Calculated properties

SnTiZr$_2$O$_8$ [#21]
functional: DFT (PBEsol)
enthalpy of mixing ΔH$_{mix}$ from the I$\bar{4}$m2 end members ZrTiO$_4$ and ZrSnO$_4$: 1.148 meV per atom
maximum phonon frequency at Γ (simulation cell): 797.2 1/cm